Computed values

Compound & System & Method & PAW-sphere p spin population of the atom [electrons] \\
\hline
monoclinic hafnium(IV) oxide & complex formed by Sn substituting for Hf and Sn substituting for Hf, charge +1, spin 1/2, about C1 symmetry, nucleus: O with 3 Hf at 2.04 to 2.19 Å, 2.65 Å from the atom with the most spin & DFT-HSE06 & 0.076 \\